First-principles data

Q: What does r²SCAN+U and HSE06 give for VScLa<sub>2</sub>O<sub>6</sub> (P2<sub>1</sub>/c, #14)?
A: The total (electronic + ionic) dielectric constant is 26.0.

Q: What does r2SCAN meta-GGA give for NbLaNaKO<sub>5</sub> (P4/nmm, #129)?
A: The conduction-band Fröhlich electron–phonon coupling constant is 3.75, the polaron binding energy for electrons is 201 meV, the polaronic electron mass is 2.2 mₑ, the Fröhlich polaron coupling constant for holes is 7.13 and the average energy of the polar longitudinal-optic modes is 51 meV.

Task: estimate the r2SCAN meta-GGA result for potassium stannate (Pnma, #62) (T = 300 K).
Answer: third-order force as a percentage of the second-order force for classical thermal displacements 18, four-phonon percentage of the total scattering rate of heat-carrying phonons 19 and wave-like tunneling share of κ<sub>L</sub> in percent 27

Task: estimate the r²SCAN + SOC result for L12 PbPt<sub>3</sub> (Pm-3m, #221) (remark: The undoped crystal's own electrons and holes change the coefficient by 10 μV/K or more up to 10²¹ per cm³ at 300 K, up to 10²¹ at 600 K and up to 10²¹ at 900 K, and the second set's often at heavier doping and lower temperature too. Those values hang on the overlap, and on giving electrons and holes the same relaxation time. HSE06 gives these bands no gap).
Answer: 300 K intrinsic carrier concentration 7.8e+20 cm⁻³, 600 K intrinsic carrier concentration 9.1e+20 cm⁻³ and 900 K intrinsic carrier concentration 1.1e+21 cm⁻³

Q: What does r²SCAN + SOC give for conduction-band electrons in BiAg<sub>2</sub>O<sub>3</sub> (Pnn2, #34) (remark: The undoped crystal's own electrons and holes change the coefficient by 10 μV/K or more up to 10¹⁹ per cm³ at 900 K, and the second set's often at heavier doping and lower temperature too. Those values, of which some even have their sign reversed, hang on the gap, and on giving electrons and holes the same relaxation time. r2SCAN usually makes a gap too narrow. HSE06 gives these bands a gap of 1.50 eV)?
A: The peak thermoelectric power factor per relaxation time at 300 K is 8.6 ×10¹⁰ W/(m K² s), the peak thermoelectric power factor per relaxation time at 600 K is 12 ×10¹⁰ W/(m K² s) and the peak thermoelectric power factor per relaxation time at 900 K is 13 ×10¹⁰ W/(m K² s).

Task: estimate the r²SCAN + SOC result for valence-band holes in Sc<sub>2</sub>Ba<sub>3</sub>O<sub>6</sub> (I4/mmm, #139).
Answer: 900 K Seebeck coefficient when doped to 1e+18 carriers per cubic centimeter 752 μV/K, 900 K Seebeck coefficient when doped to 1e+19 carriers per cubic centimeter 554 μV/K, 900 K Seebeck coefficient when doped to 1e+20 carriers per cubic centimeter 358 μV/K and 900 K Seebeck coefficient when doped to 1e+21 carriers per cubic centimeter 176 μV/K

Task: estimate the r2SCAN meta-GGA result for Cu2CdSiSe2S2 (C2) (at 300 K).
Answer: third-order force as a percentage of the second-order force for classical thermal displacements 21, four-phonon percentage of the total scattering rate of heat-carrying phonons 16 and wave-like tunneling share of κ<sub>L</sub> in percent 3

Q: What does r²SCAN+U give for Ba4NiO6 (R-3c)?
A: The gravimetric heat capacity at constant volume (298 K) is 0.337 J g⁻¹ K⁻¹.